Simulation summary

compound & space group & system & method & remark & result \\
\hline
RhSi & Pnma, no. 62 & V_Rh-V_Si divacancy & RPBE & the same calculation in r2SCAN missed its lab check on diffusion in compounds; a lower path may exist & activation energy for diffusion along c (formation + migration), stoichiometric crystal at 300 °C 5.03 eV \\
the Si vacancy on Si-terminated MnP-type IrSi(011) & - & ideal cut, lowest-energy termination & DFT-PBEsol & the same calculation in r2SCAN missed its lab check on pure metals' adatoms; the perfect crystal would probably distort at 0 K; a lower path may exist; the crystal distorts easily, so it may depend on the cell; may not be converged with the cell's size & sum of formation and migration energies for diffusion along [100], stoichiometric composition at 300 °C 3.91 eV \\